DFT results

Q: What does r2SCAN meta-GGA give for Au incorporated on the Mg sublattice in chalcopyrite MgSiP2 (1 in 16)?
A: The a is 5.719 angstrom, the lattice constant c is 10.16 angstrom, the doped-site bond distance d_avg, averaged over the 4 nearest neighbours is 2.470 angstrom and the change in cell volume per atom is -0.427 %.